Computed values

Q: What does DFT-LDA give for a two-dimensional structure of MoS2 (two stacked monolayers, same orientation, sulfur over hollow sites) (remark: doubtful)?
A: The ionization energy is 5.42 eV.

Task: estimate the PBE+D3 result for a sheet of InSe (two layers, parallel, Se over Se).
Answer: ionization energy 5.72 eV

Task: estimate the r2SCAN meta-GGA result for a sheet of ScBiSe2Te (two layers, turned 180°, Te over a deeper Se) (remark: doubtful).
Answer: ionization energy 6.53 eV

Q: What does r²SCAN+rVV10 give for a sheet of Ga2SeS (two layers, turned 180°, S over a hollow) (remark: doubtful)?
A: The ionization energy is 5.74 eV.

Q: What does HSE06 hybrid DFT give for a sheet of GeBrI (two layers, parallel, I over Ge) (remark: doubtful)?
A: The ionization energy is 6.93 eV.

Q: What does DFT-LDA give for a two-dimensional structure of MoTe2?
A: The ionization energy is 5.07 eV.

Task: estimate the PBE+D3 result for a two-dimensional structure of InSbTe3 (180°-twisted bilayer, Te-on-Sb stacking) (remark: doubtful).
Answer: ionization energy 4.29 eV

Q: What does PBE+D3(BJ) give for a two-dimensional structure of GaTe?
A: The ionization energy is 5.32 eV.

Q: What does RPBE+D3 give for a two-dimensional structure of InSbSe2Te (0°-stacked bilayer with Te directly above non-interfacial Se) (remark: doubtful)?
A: The ionization energy is 5.56 eV.

Task: estimate the PBE+D3(BJ) result for a two-dimensional structure of InTe (180°-twisted bilayer, Te-on-In stacking).
Answer: ionization energy 5.05 eV

Task: estimate the HSEsol result for a two-dimensional structure of SbGaSe2S (180°-twisted bilayer, Se-on-S stacking) (remark: doubtful).
Answer: ionization energy 5.61 eV

Task: estimate the PBE0+D3(BJ)-ATM result for a two-dimensional structure of ordered In0.5Ga0.5Te (two stacked monolayers, same orientation, tellurium over hollow sites) (remark: doubtful).
Answer: ionization energy 5.44 eV

Q: What does HSE06@PBE give for a two-dimensional structure of Bi2Se2Te?
A: The ionization energy is 6.22 eV.

Task: estimate the HSE06 hybrid DFT result for a two-dimensional structure of MoSeTe (remark: doubtful).
Answer: ionization energy 5.92 eV

Q: What does HSE06@PBE give for a two-dimensional structure of WS2?
A: The ionization energy is 5.87 eV.

Task: estimate the r²SCAN+D3(BJ) result for a sheet of SnS2 (two layers, turned 180°, S over a deeper S).
Answer: ionization energy 7.06 eV

Q: What does DFT-LDA give for a sheet of WSe2 (two layers, turned 180°, Se over Se)?
A: The ionization energy is 5.37 eV.

Task: estimate the PBE+D3(BJ) result for a sheet of ScSbSeTe2 (two layers, parallel, Se over Te) (remark: doubtful).
Answer: ionization energy 5.62 eV

Q: What does PBE+D3 give for a two-dimensional structure of ordered GaTe0.5Se0.5 (remark: doubtful)?
A: The ionization energy is 5.01 eV.

Task: estimate the DFT (PBE) result for a sheet of InGaO2 (two layers, parallel, O over O) (remark: doubtful).
Answer: ionization energy 7.37 eV

Task: estimate the HSE03 result for a two-dimensional structure of SnSSe (bilayer, parallel stacking, S over Se) (remark: doubtful).
Answer: ionization energy 6.09 eV

Q: What does HSE06 hybrid DFT give for a two-dimensional structure of PtSe2 (bilayer, parallel stacking, Se over Pt)?
A: The ionization energy is 5.66 eV.

Q: What does revPBE+D3 give for a sheet of PbI2 (two layers, parallel, I over a deeper I)?
A: The ionization energy is 6.29 eV.

Task: estimate the r²SCAN+D3(BJ) result for a two-dimensional structure of PbHgTe2 (bilayer, 0° twist, Te atop Te) (remark: doubtful).
Answer: ionization energy 5.30 eV